Simulation summary

A N–Zn defect pair (N_Si–Zn_Si) in diamond cubic Si (space group Fd-3m) (charge 0, spin 1/2, about Cs symmetry, nucleus: Si with 4 Si at 2.36 to 2.37 Å, 3.85 Å from the atom with the most spin, mean of 2 alike) was studied in DD-PBE0 on HSE06 geometries, where its net spin on the atom (in its Voronoi cell) equals 0.017 electrons.

N on the O site in zircon-type HfSiO₄ (charge +2, spin 1/2, about C1 symmetry, nucleus: Si with 4 O at 1.60 to 1.77 Å, 2.57 Å from the atom with the most spin) was studied in DD-PBE0 on HSE06 geometries (remark: a lower, rearranged state exists), where its net spin on the atom (in its Voronoi cell) equals 0.010 electrons.

Within HSE06 hybrid DFT, interstitial Co in monoclinic HfO2 (space group P21/c) (charge +3, spin 1, about Ci symmetry, nucleus: Hf with 7 O at 2.03 to 2.24 Å, 3.0 Å from the atom with the most spin, mean of 2 alike) is found to have a net spin on the atom (in its Voronoi cell) of 0.001 electrons.

A C–vacancy defect pair (C_O–Vac_O) in baddeleyite (ZrO₂) (charge -1, spin 1/2, on the O site with 4 Zr at a mean 2.21 Å and the O site with 3 Zr at a mean 2.09 Å, about C1 symmetry, nucleus: Zr with 5 O at 2.11 to 2.20 Å and 1 C at 2.12 Å, 4.15 Å from the atom with the most spin) was studied in DD-PBE0 on HSE06 geometries, where its net spin on the atom (in its Voronoi cell) equals 0.155 electrons.

A B–Mg defect pair (B_Si–Mg_Si) in quartz (SiO₂) (space group P3₂21) (charge 0, spin 1/2, about C1 symmetry, nucleus: Si with 4 O at 1.57 to 1.66 Å, 4.27 Å from the atom with the most spin) was studied in HSE06 hybrid DFT, where its net spin on the atom (in its Voronoi cell) equals 0.000 electrons.

An Al–O defect pair (Al_Si–Oᵢ) in β-Si₃N₄ (charge +1, spin 1, about C1 symmetry, nucleus: Si with 4 N at 1.71 to 1.77 Å, 1.77 Å from the atom with the most spin) was studied in PBEsol on HSE06 geometries, where its net spin on the atom (in its Voronoi cell) equals 0.002 electrons.

F on C's site next to N on C's site in 4H-SiC (space group P63mc) (4H polytype, charge +1, spin 1/2, on the hexagonal site of C and the quasi-cubic site of C, about C1 symmetry, nucleus: F with 1 Si at 1.61 Å, part of the defect, 2.24 Å from the atom with the most spin) was studied in r²SCAN on HSE06 geometries (remark: this charge is never the stable one), where its net spin on the atom (in its Voronoi cell) equals 0.051 electrons.

Within r²SCAN on HSE06 geometries, Al on the Sn site in cassiterite (SnO₂) (charge 0, spin 1/2, about C2v symmetry, nucleus: Sn with 6 O at 2.06 to 2.11 Å, 4.8 Å from the atom with the most spin) is found to have a net spin on the atom (in its Voronoi cell) of -0.001 electrons.

A vacancy of Si in zinc-blende SiGe (space group F-43m) (an ordered alloy, charge -2, spin 1, about C3v symmetry, nucleus: Ge with 4 Si at 2.40 to 2.41 Å, 4.1 Å from the atom with the most spin, mean of 3 alike) was studied in HSE06 hybrid DFT (remark: the ground state is unsure), where its net spin on the atom (in its Voronoi cell) equals 0.024 electrons, its net s spin on the atom (in its PAW sphere) equals 0.002 electrons, its net p spin on the atom (in its PAW sphere) equals 0.012 electrons and its net d spin on the atom (in its PAW sphere) equals 0.001 electrons.

Within PBEsol on HSE06 geometries, N on O's site in Si2N2O (space group Cmc21) (charge 0, spin 1/2, about Cs symmetry, nucleus: Si with 4 N at 1.70 to 1.72 Å, 1.7 Å from the atom with the most spin, mean of 2 alike) is found to have a net spin on the atom (in its Voronoi cell) of 0.002 electrons.

H in an interstitial position in rutile (TiO₂) (charge 0, spin 1/2, about C1 symmetry, nucleus: Ti with 6 O at 1.90 to 2.01 Å, 3.56 Å from the atom with the most spin) was studied in r²SCAN on HSE06 geometries, where its net spin on the atom (in its Voronoi cell) equals 0.028 electrons.

An oxygen–zinc divacancy (Vac_O–Vac_Zn) in InGaZnO₄ (space group P2/m) (Ga and Zn ordered in rows, charge +1, spin 1/2, on the O site with 2 Ga and 2 Zn at a mean 1.99 Å, about C1 symmetry, nucleus: Ga with 4 O at 1.84 to 1.96 Å, 3.84 Å from the atom with the most spin) was studied in HSE06 hybrid DFT, where its net spin on the atom (in its Voronoi cell) equals -0.001 electrons.

A Ga vacancy defect in zinc-blende GaAs (space group F-43m) (charge -2, spin 1/2, about C3v symmetry, nucleus: Ga with 4 As at 2.45 to 2.46 Å, 6.21 Å from the atom with the most spin, mean of 3 alike) was studied in HSE06 hybrid DFT (remark: sensitive to the k-mesh), where its net spin on the atom (in its Voronoi cell) equals 0.008 electrons, its net p spin on the atom (in its PAW sphere) equals 0.006 electrons and its net d spin on the atom (in its PAW sphere) equals 0.002 electrons.

Within PBEsol on HSE06 geometries, a vacancy of In in zinc-blende InP (space group F-43m) (charge -2, spin 1/2, about C3v symmetry, nucleus: In with 4 P at 2.55 to 2.58 Å, 2.56 Å from the atom with the most spin, mean of 3 alike) is found to have a net spin on the atom (in its Voronoi cell) of 0.007 electrons.

Within DD-PBE0 on HSE06 geometries, N in an interstitial position in HfZrO₄ (space group Pc) (polar orthorhombic phase, Hf and Zr in alternate (001) planes, charge -2, spin 1/2, about C1 symmetry, nucleus: Hf with 8 O at 2.06 to 2.34 Å, 4.07 Å from the atom with the most spin) (remark: this charge is never the stable one) is found to have a net spin on the atom (in its Voronoi cell) of 0.021 electrons.